Crystal, Symmetry, Method, Remark, Alloy formation enthalpy from the Cc parent compounds Ga₃P₂N and Ga₃AsP₂ [meV per atom]
Ga6AsP4N, P1, LAK, doubtful: it includes the strain energy of another functional's geometry, 38.11